Computed values

1. 4H-silicon carbide, C$_{\mathrm{Si}}$-C$_{\mathrm{Si}}$ associate, 4H host, C1-symmetric defect of net charge +1: r²SCAN mean distance from C to 3 C neighbours for the defect's C with the shorter distance to its nearest C 1.534 Å, bond length C–C, 4th shortest at the defect 1.569 Å, net μ$_{spin}$ 1 μ_B